Compound  Case  Theory  Cr 4s character of the added electron's orbital in the geometry-optimised anion [%]  Fraction of the excess-electron orbital not spanned by the occupied free-atom shells at the anion equilibrium geometry [%]  r_rms of the extra electron's orbital in the relaxed anion [angstrom]
gaseous CrMe  name: methylchromium  ωB97M-V//ωB97X-D3(BJ)  76  16  3.0